clean monoclinic HfO2(-111) surface, C atom (in C3H5O2; bonded to 3 H and C) of reacted EtCOOH (split into C3H5O2 (on Hf) and H (on O)), surface coverage 0.76 nm⁻² | PBEsol ΔSCF on r2SCAN+rVV10 geometries (remark: not checked against measurements; other products may be lower) | ΔBE C 1s (ref. C bonded to 3 H and C in gas-phase EtCOOH) -0.79 eV